Q: What does rev-vdW-DF2 give for Al(CH3)3Cl adsorbed on the ZrAl3(110) surface, D0₂₃ structure, Al-terminated?
A: The shortest C-Al distance (adsorbate C, surface Al) is 2.53 Å, the shortest Cl-Al distance (adsorbate Cl, surface Al) is 2.33 Å, the longest Al-C bond length in the adsorbate is 2.04 Å and the r(Al–Cl) within the adsorbate is 2.44 Å.

Task: estimate the rev-vdW-DF2 result for CH2 adsorbed on the Al/Cu-terminated (101) surface of θ-CuAl2.
Answer: shortest C-Al distance (adsorbate C, surface Al) 2.03 Å, shortest C-Cu distance (adsorbate C, surface Cu) 2.09 Å and longest C-H bond length in the adsorbate 1.11 Å